First-principles data

Sr2IrCu (R3m)
functional: r²SCAN+rVV10
out-of-plane distance between a layer's outermost nuclei: 3.80 Å
layer strain upon isolation from the bulk: 0.8 %
interlayer d-spacing of the bulk: 7.80 Å
closest atomic contact between neighboring layers: 4.61 Å